DFT results

## PdPtGe (P4/nmm), neutral He at an interstitial site (Heᵢ), 24 atoms per supercell
r2SCAN results
largest shift of a host atom: 0.408 Å

## Sr₃PdGa₃ (P1̄), neutral Ga monovacancy (VGa) (next to 2 Ga), 28 atoms per supercell
r2SCAN results
largest shift of a host atom: 0.270 Å

## Ga3AlNAs3 (Pmm2), neutral Ga-on-Al antisite, 32-atom cell
r2SCAN results
largest shift of a host atom: 0.092 Å

## Ba2Au (I4/mmm), neutral Ba interstitial, 27-atom cell
r2SCAN results
largest shift of a host atom: 0.423 Å